- tantalum cluster (n = 6) on a bare ZrN(100) substrate, energetically best mounded or standing shape: r2SCAN+rVV10 (remark: the program warned about an electronic state) minimum Ta–Ta distance within the cluster 2.54 Å, d_min(N_surf) 2.09 Å, total Bader charge of the cluster 0.01 e, net Hirshfeld spin moment of the cluster 1.4 μ_B, adhesion energy relative to the free cluster frozen in its supported geometry (positive = bound) 13.88 eV